First-principles data

Task: estimate the r2SCAN on HSE06 geometries result for C on Si's site next to a vacancy of Si in diamond cubic Si in Fd-3m (charge -1, spin 1/2, about Cs symmetry, nucleus: Si with 3 Si at 2.37 to 2.49 Å, 3.66 Å from the atom with the most spin, mean of 2 alike) (remark: the isotropic part lacks core polarization).
Answer: ²⁹Si a$_{iso}$ -36.5 MHz and b(²⁹Si) (A∥ = a + 2b) -1.99 MHz

Task: estimate the PBEsol on HSE06 geometries result for a vacancy–fluorine defect pair (Va$_\text{Si}$–F$_\text{C}$) in 4H-SiC (4H polytype, charge +1, spin 1, on the hexagonal site of Si and the quasi-cubic site of C, about Cs symmetry, nucleus: Si with 4 C at 1.83 to 1.91 Å, 1.83 Å from the atom with the most spin, mean of 2 alike, the lower in isotropic coupling's size of 2 such) (remark: the isotropic part lacks core polarization).
Answer: ²⁹Si a$_{iso}$ 9.17 MHz and b(²⁹Si) (A∥ = a + 2b) -0.29 MHz

Q: What does DFT-HSE06 give for interstitial silicon (Si$_\text{i}$) in zinc-blende SiGe (an ordered alloy, charge +1, spin 1/2, about C1 symmetry, nucleus: Si with 4 Ge at 2.39 to 2.41 Å, 3.29 Å from the atom with the most spin) (remark: this charge is never the stable one; sensitive to the k-mesh; the isotropic part lacks core polarization)?
A: The ²⁹Si a$_{iso}$ is -19.4 MHz and the b(²⁹Si) (A∥ = a + 2b) is 0.29 MHz.

Q: What does r2SCAN on HSE06 geometries give for a fluorine–nitrogen defect pair (F$_\text{i}$–N$_\text{O}$) in low quartz (SiO$_2$) (charge +1, spin 1/2, about C1 symmetry, nucleus: Si with 3 O at 1.58 to 1.59 Å and 1 N at 1.85 Å, 1.85 Å from the atom with the most spin) (remark: the isotropic part lacks core polarization)?
A: The ²⁹Si a$_{iso}$ is 25.4 MHz and the b(²⁹Si) (A∥ = a + 2b) is 0.36 MHz.